First-principles data

Compound; Symmetry; Case; Method; Remark; d_min(Ge–O), q = +2 [Å]; Ge displacement from the ideal lattice site, charge state +2 [Å]
anatase TiO2; I41/amd; Ge on Ti's site; DD-RSH-CAM; this charge state isn't settled; 1.79; 0.27